HSE06@PBE predicts that a free-standing 2D crystal of SnBiInTe$_4$ has a theoretical band gap of 0.6 eV.
DFT (PBE) gives RuPd2NiSi4 [Pm] (-1.2% uniaxial strain along [100]) a mean atomic volume of 14 Å³ per atom.